Simulation summary

Co4 Fe1 Ge1 in C2/m was studied in r²SCAN, where its formation energy equals 0.0 eV per atom. Within r2SCAN+rVV10, Br6 Cs1 Li1 Pb2 in R3 is found to have a formation energy of -1.3 eV per atom. Within r2SCAN+rVV10, C₁₈H₂₂Cl₄N₆O₄Pt in P-1 is found to have a formation energy of -0.2 eV per atom. Ag1 I3 Rb2 in Pnma was studied in r2SCAN+rVV10, where its formation energy equals -1.2 eV per atom. Within r2SCAN+U, Cr1 Fe3 O16 V4 in C2 is found to have a formation energy of -2.1 eV per atom. Cu4 Ir2 La3 in C2/m was studied in r²SCAN, where its formation energy equals -0.4 eV per atom. ZnMnP2O7 in P21/c was studied in r2SCAN+U, where its formation energy equals -2.4 eV per atom. NaCdPuCl6 in P-31c was studied in r2SCAN+rVV10, where its formation energy equals -2.0 eV per atom.